rhombohedral ordered PdSe0.25S1.75 (R3) by r2SCAN (remark: doubtful: it includes the strain energy of another functional's geometry) -> energy of mixing from PdSe2 and PdS2 in the Pa-3 structure 8.551 meV/atom